Computed values

DFT (PBEsol) run on BaPtBi (space group P2₁3, #198) finished: magnetization M = 0.00 Bohr magnetons per atom